First-principles data

| formula | space group | case | method | remark | result |
|---|---|---|---|---|---|
| ordered In$_{0.5}$Ga$_{0.5}$N | P$\bar{4}$m2 | Vac$_{In}$ (q = 0), periodic cell with 32 atoms | HSE06@PBE | - | cell spin magnetic moment 2.999 μ_B; largest local magnetic moment (spin contribution) 0.227 μ_B |
| C$_2$Cs$_2$Pd | P$\bar{3}$m1 | Ga$_{C}$, 1-in-12 replacement | PBE | - | cell spin magnetic moment 1 μ_B; largest local magnetic moment (spin contribution) 0.269 μ_B |
| CdO$_6$SnTi$_2$ | R3 | vanadium on the Sn site, 1-in-4 replacement | PBE | - | cell spin magnetic moment 3 μ_B; largest local magnetic moment (spin contribution) 2.319 μ_B |
| elpasolite (AlF$_6$K$_2$Na) | - | Vac$_{Al}$ (q = 0), periodic cell with 40 atoms | PBEsol | - | cell spin magnetic moment 3 μ_B; largest local magnetic moment (spin contribution) 0.444 μ_B |
| delafossite AgLuO$_2$ | - | Pb$_{Ag}$, 1-in-7 replacement | PBEsol | - | cell spin magnetic moment 0.999 μ_B; largest local magnetic moment (spin contribution) 0.194 μ_B |
| GaInPSb | R3m | Vac$_{Sb}$ (q = 0) (next to 1 Ga and 3 In), periodic cell with 32 atoms | PBEsol | doubtful | cell spin magnetic moment 0.332 μ_B; largest local magnetic moment (spin contribution) 0.020 μ_B |
| GeO$_3$Zn ilmenite | - | Ag$_{Zn}$, 1-in-8 replacement | PBE | - | cell spin magnetic moment 1 μ_B; largest local magnetic moment (spin contribution) 0.419 μ_B |
| LiScTe$_4$ | P2$_1$/c | Bi$_{Te}$ (next to 1 Li, 2 Sc and 1 Te), 1-in-16 replacement | PBE | doubtful: the moment doesn't fit the electron count, so bands are partly filled on this k-mesh | cell spin magnetic moment 0.587 μ_B; largest local magnetic moment (spin contribution) 0.342 μ_B |
| 3C-SiC | F-43m | Bi substituting for Si, 1 in 16 | r2SCAN | doubtful | cell spin magnetic moment 0.081 μ_B; largest local magnetic moment (spin contribution) 0.002 μ_B |
| AlAs$_2$Ga$_5$N$_4$ | P3m1 | Vac$_{As}$ (q = 0) (next to 3 Al and 1 Ga), periodic cell with 36 atoms | HSE06 | doubtful | cell spin magnetic moment 0.008 μ_B; largest local magnetic moment (spin contribution) 0.001 μ_B |
| ordered Ga$_{0.5}$Al$_{0.5}$As | P3m1 | Al$_{As}$ (q = 0) (next to 3 Al and 1 Ga), 36-atom supercell at -0.8% (0001) epitaxial strain | PBEsol | doubtful | cell spin magnetic moment 0.196 μ_B; largest local magnetic moment (spin contribution) 0.018 μ_B |
| Cr$_2$F$_6$KTl | Fm$\bar{3}$m | Cd$_{Tl}$, 1-in-4 replacement | RPBE | - | cell spin magnetic moment 31 μ_B; largest local magnetic moment (spin contribution) 3.673 μ_B |
| ordered InAs$_{0.25}$P$_{0.75}$ | P$\bar{4}$3m | In$_{As}$ (q = 0), periodic cell with 32 atoms | r2SCAN | - | cell spin magnetic moment 2.001 μ_B; largest local magnetic moment (spin contribution) 0.310 μ_B |
| CdMgO$_6$Sn$_2$ | R3 | Cu$_{Mg}$, 1-in-4 replacement | PBE | - | cell spin magnetic moment 0.996 μ_B; largest local magnetic moment (spin contribution) 0.618 μ_B |
| CdZnTe2 | P-4m2 | Ga substituting for Cd, 1 in 8 | HSE06 | - | cell spin magnetic moment 0.999 μ_B; largest local magnetic moment (spin contribution) 0.132 μ_B |
| ordered Sb$_2$Se$_{1.5}$Te$_{1.5}$ | - | Bi$_{Te}$ (site 2 of 3) in a sheet, 8.33% Bi substitution | HSE06 | doubtful | cell spin magnetic moment 1 μ_B |